DFT results

Al₄CaFe in Pmma, #51; r2SCAN; stiffness coefficient c44: 73.5 GPa; stiffness coefficient c55: 50.5 GPa; stiffness coefficient c66: 90.0 GPa
CeF₈Na₃ in Pm-3m, #221; r2SCAN; free-carrier plasma energy without interband screening: 1.32 eV; lowest bulk plasmon energy: 0.97 eV; spectral width of the transmission window above the plasmon: 2.57 eV; solar absorptance at zero transmittance: 88 %; daylight transmission at 10 nm thickness: 98 %; mean imaginary part of the interband dielectric function from 800 to 2500 nm: 0.51